Computed values

Compound & System & Functional & Remark & Result \\
\hline
clean RuO$_{2}$(110) & reaction HfCl4 → HfCl3* + Cl*, 1.18 nm² slab cell, gas phase at 10 Pa & transition-state theory on optB88-vdW//r2SCAN+rVV10 & r2SCAN+rVV10 missed its lab check on sticking probabilities; its electronic state is in doubt; r2SCAN+rVV10's magnetism here may be an artefact & base-10 logarithm of the per-site net rate in s⁻¹ at 150 °C, assuming no competing reactions 4.2; base-10 logarithm of the per-site net rate in s⁻¹ at 250 °C, assuming no competing reactions 4.1; base-10 logarithm of the per-site net rate in s⁻¹ at 350 °C, assuming no competing reactions 4.1; base-10 logarithm of the per-site net rate in s⁻¹ at 450 °C, assuming no competing reactions 4.0 \\
amorphous TiO$_{2}$ with 4.1 OH/nm² after CpRu(CO)2Et reacts as O-H* + RuCpEt(CO)2 → O-Ru(C$_{5}$H$_{5}$)(CO)$_{2}$* + C$_{2}$H$_{6}$ & reaction Ru(C5H5)(CO)2* + H2 → RuH(CO)2* + CpH, 1.46 nm² slab cell, gas phase at 10 Pa & transition-state theory on optB88-vdW//r2SCAN+rVV10 & not checked against measurements; one patch of a glass that a learned potential made; with estimated vibrations & log10 k$_{fwd}$ (k$_{fwd}$ in s⁻¹, adsorbed reactant) at 250 °C -9.5 \\